## Sc$_{2}$FeLaO$_{6}$ [I$\bar{4}$2m, tetragonal]
DFT (PBE) results
remark: not the ground state
largest atomic spin magnetic moment: 4.110 Bohr magnetons

## TaNb$_{2}$VO$_{8}$ [P2/m, monoclinic], -1% [100] uniaxial strain
DFT (PBE) results
V/N: 11.7 A^3/atom

## Cu3Au-type Cu$_{3}$Pd, ε$_{biax}$ = -2% in the (001) plane
DFT (PBEsol) results
remark: without LO-TO splitting
highest-frequency Γ mode without LO–TO splitting: 262 cm⁻¹

## Sn$_{5}$C$_{3}$Ge$_{2}$ [R3m, rhombohedral]
DFT (PBE) results
calculated band gap: 0.00 eV

## HgCd$_{3}$S$_{3}$Se [Pm, monoclinic], +3% [001] uniaxial strain, lateral dimensions fixed
DFT (PBEsol) results
remark: doubtful: the gap is so narrow that the bands may be inverted
m$_{h}$* (harmonic average over directions): 0.117 m0

## MoSeTe, sheet, +0.5% in-plane biaxial strain
HSE06 hybrid DFT results
remark: doubtful
EA: 4.19 eV

## SnGeSeTe [Pm, monoclinic], strained +1.8% in shear between [100] and [010]
GLLB-SC results
electron effective mass: 0.26 m0

## rubidium aluminate (RbAlO$_{2}$) [Fd$\bar{3}$m, cubic]
HSE06@PBE results
calculated band gap: 4.95 eV

## Cd$_{2}$Ge [Fm$\bar{3}$m, cubic]
DFT-LDA results
elastic tensor component C$_{44}$: 12.21 GPa
Poisson's ratio ν$_{H}$ in the Hill approximation: 0.422
polycrystalline longitudinal elastic wave velocity v$_{l}$: 3.219 km/s
transverse elastic wave velocity in the polycrystal: 1.185 km/s
Debye temperature (elastic): 142.9 K

## NbWO$_{4}$ [Cmmm, orthorhombic]
DFT (PBEsol) results
near-Fermi-level density of states (DOS, window half-width ≈ 0.2 eV): 0.496 states/eV per atom

## Sr2HfRuO6 [C2/m]
DFT (PBEsol) results
shortest O–neighbor distance in the first coordination shell: 1.974 Å
longest O bond length in the first coordination shell: 2.046 Å

## Li3Bi [P63/mmc], -0.8% uniaxial strain along [0001]
DFT (PBE) results
lowest optical phonon frequency at Γ (imaginary shown as negative): 38.25 cm⁻¹